## dissociation of adsorbed CH2C into adsorbed CHC and H on Mo(111)
RPBE//rev-vdW-DF2 results
activation barrier from the adsorbed reactant: 0.51 eV

## the reaction CH3CH(CH3)NC(CH2)NCH(CH3)CH3* → CH3CH(CH3)NC(CH2)NC(CH3)CH3* + H* on Ni/Si-terminated NiSi(111)
optB88-vdW//rev-vdW-DF2 results
remark: the same calculation in rev-vdW-DF2 missed its lab check; the barrier may be too low, as DFT didn't follow the whole path
activation barrier from the adsorbed reactant: 1.19 eV

## dissociation of adsorbed SiCl2 into adsorbed SiCl and Cl on Ir(111)
RPBE//rev-vdW-DF2 results
activation barrier from the adsorbed reactant: 0.23 eV
energy of the transition state relative to the gas-phase reactant: -2.41 eV

## c-[CCCH(O)CHCHCH]* → CHCHCHCCCHO* on Ru(10-11)
r2SCAN+rVV10//rev-vdW-DF2 results
remark: the same calculation in rev-vdW-DF2 missed its lab check
activation barrier from the adsorbed reactant: 0.71 eV

## cyclo[CH2CH2CH2CH2CH]* ⟶ cyclo[CH2CH2CH2CHCH]* + H* on TaSi2(10-12) with Si termination
RPBE//rev-vdW-DF2 results
activation barrier from the adsorbed reactant: 1.17 eV

## elementary step SiCl2CH3* → SiClCH3* + Cl* at the Co/Si-terminated (100) surface of CoSi
r2SCAN+rVV10//rev-vdW-DF2 results
remark: the same calculation in rev-vdW-DF2 missed its lab check; the slab's lower magnetic state isn't used
activation barrier from the adsorbed reactant: 0.10 eV

## RhCl(CO)2(a) → RhCl(CO)(a) + CO(a) on oxygen-precovered rhodium (111) at 6.0 O nm⁻², A = 1.01 nm²
rev-vdW-DF2 results
remark: this method missed its lab check on clean surfaces' barriers; the barrier may be too high, as the path starts above the reactants' lowest state
activation barrier from the adsorbed reactant: 0.31 eV
energy of the transition state relative to the gas-phase reactant: -2.20 eV
energy of the transition state less that on the clean surface, both relative to the gas: 1.09 eV

## cleavage of adsorbed SiCl3 into adsorbed SiCl2 and one Cl adatom on the Si-terminated (021) face of TiSi2 in the C49 structure (lattice constants ordered a < c < b)
rev-vdW-DF2 results
remark: this method missed its lab check
activation barrier from the adsorbed reactant: 0.35 eV

## the reaction CNH* → CN* + H* on Si-terminated NbSi2(10-12)
optB88-vdW//rev-vdW-DF2 results
remark: the same calculation in rev-vdW-DF2 missed its lab check; the surface itself rearranges
activation barrier from the adsorbed reactant: 1.37 eV

## SiBr2Cl2* → SiBr2Cl* + Cl* on the Si-terminated (10-11) surface of hexagonal MoSi2
optB88-vdW//rev-vdW-DF2 results
remark: the same calculation in rev-vdW-DF2 missed its lab check
activation barrier from the adsorbed reactant: 0.81 eV
energy of the transition state relative to the gas-phase reactant: 0.19 eV

## elementary step CH3N(CH2)CH2C(CH2)O* + * → CH2C(CH2)O* + CH3NCH2* on Cu(111)
RPBE//rev-vdW-DF2 results
activation barrier from the adsorbed reactant: 1.10 eV

## the reaction CH3Br* → CH3* + Br* on Al-terminated γ-TiAl(110)
RPBE//rev-vdW-DF2 results
activation barrier from the adsorbed reactant: 0.82 eV
energy of the transition state relative to the gas-phase reactant: 0.83 eV

## surface reaction Ir(CH2CHCH2)3* → Ir(CH2CHCH2)2(CH2CCH2)* + H* on the Si-terminated IrSi(011) surface (axes b < a < c)
r2SCAN+rVV10//rev-vdW-DF2 results
remark: the same calculation in rev-vdW-DF2 missed its lab check
activation barrier from the adsorbed reactant: 1.31 eV
energy of the transition state relative to the gas-phase reactant: -1.31 eV

## surface decomposition of H2O* to OH* + H* on the Al termination of RuAl(100)
r2SCAN+rVV10//rev-vdW-DF2 results
remark: the same calculation in rev-vdW-DF2 missed its lab check
activation barrier from the adsorbed reactant: 0.43 eV
energy of the transition state relative to the gas-phase reactant: -0.27 eV

## the reaction CH3CNCH2* → CH2CNCH2* + H* on Al/Rh-terminated RhAl(110)
optB88-vdW//rev-vdW-DF2 results
remark: the same calculation in rev-vdW-DF2 missed its lab check
activation barrier from the adsorbed reactant: 0.70 eV

## surface decomposition of CH3CH* to CH2CH* + H* on the Al termination of Al3Ti(110)
RPBE//rev-vdW-DF2 results
activation barrier from the adsorbed reactant: 1.31 eV

## dissociation of adsorbed CH3CH(CH)OH into adsorbed CH3CH(C)OH and H on Co(0001)
optB88-vdW//rev-vdW-DF2 results
remark: the same calculation in rev-vdW-DF2 missed its lab check
activation barrier from the adsorbed reactant: 0.26 eV

## the reaction CH2CC* → CHCC* + H* on Si-terminated NiSi2(111)
optB88-vdW//rev-vdW-DF2 results
remark: the same calculation in rev-vdW-DF2 missed its lab check
activation barrier from the adsorbed reactant: 1.61 eV

## elementary step CCN* → CN* + C* on Al3Ta(110) with Al termination
rev-vdW-DF2 results
remark: this method missed its lab check; the saddle has no imaginary mode on a rigid slab; the barrier may be too low, as DFT didn't follow the whole path
activation barrier from the adsorbed reactant: 2.04 eV

## SiClN(CH3)2* → N(CH3)2* + SiCl* step on ruthenium/silicon-terminated CsCl-type RuSi(110)
rev-vdW-DF2 results
remark: this method missed its lab check
activation barrier from the adsorbed reactant: 1.08 eV

## cyclo[C(CCH)CCHCHCH]* → cyclo[C(CC)CCHCHCH]* + H* on Al/Ni-terminated NiAl(110)
r2SCAN+rVV10//rev-vdW-DF2 results
remark: the same calculation in rev-vdW-DF2 missed its lab check
activation barrier from the adsorbed reactant: 1.04 eV

## surface decomposition of MoOI4* to MoI4* + O* on the Si termination of Mo3Si(110)
RPBE//rev-vdW-DF2 results
activation barrier from the adsorbed reactant: 0.52 eV
energy of the transition state relative to the gas-phase reactant: -1.68 eV

## Ta(NH)Cl3* dissociation to TaNCl3* + H* over ε-TaN(10-11) with N termination
r2SCAN+rVV10//rev-vdW-DF2 results
remark: the same calculation in rev-vdW-DF2 missed its lab check
activation barrier from the adsorbed reactant: 0.81 eV